SevenNet-0+D3(BJ) (machine-learned potential) predicts that GaInSe3 in Cmc21 has a volume of 25 Å³/atom. GW (G₀W₀@r2SCAN) predicts that orthorhombic CdZn2Te3 in Cmc2_1 has a calculated smallest direct gap of 2.200 eV. DFT-PBEsol gives CaCrMoO6 in Cm (remark: doubtful: the cell and its end members may not have kept one structure) an energy of mixing from CaCr2O6 and CaMo2O6 in the C2/m structure of -17.86 meV/atom. DFT-HSE06 predicts that the (001) surface of CaIrInGa2Al in Pmma (14.2 Å film) has a work function of 3.1 eV. DFT-PBEsol gives the (10-10) face of hexagonal ScPdP in P-62m (22.6 Å thick film) a density of states within about 0.2 eV of the Fermi level of 0.364 states/eV per atom. r2SCAN+D3(BJ) gives Pd3Se4 in R-3m a density of states within about 0.4 eV of the Fermi level of 0.378 states/eV per atom. DFT-HSE06 predicts that a two-dimensional crystal of ScPS4 has an electron affinity of 4.2 eV. DFT-PBEsol predicts that monoclinic LaAgCu in C2/m has an energy of formation of -0.2 eV/atom. DFT-PBEsol predicts that the (100) face of tetragonal YPdBi2 in P4/nmm (9.2 Å thick film) has a work function of 3.9 eV. DFT-PBEsol predicts that Ca2PdAu in P21/m has a lowest optical phonon at the zone centre (negative if imaginary) of 50.07 cm⁻¹. DFT-HSE06 gives a substitutional ruthenium impurity at the rhodium site (next to 8 Rh and 4 V) in tetragonal VRh6Ga in P4/mmm (1 of 24 replaced) a density of states within about 0.4 eV of the Fermi level of 0.549 states/eV per atom. DFT-PBEsol predicts that the (001) face of monoclinic MgIrO4 in P2_1/c (5.0 Å thick film) has a surface energy of 1.3 J/m2.